Computed values

tetragonal NbRuMo6 [P4/mmm, no. 123] by GGA-PBEsol → N(E) within ~0.2 eV of E_F 0.875 states/eV per atom
Nb2AuAl [I4/mmm] by GW (G0W0 from PBEsol) → N(E) within ~0.2 eV of E_F 0.623 states/eV per atom, average v_F 4.313 10⁵ m/s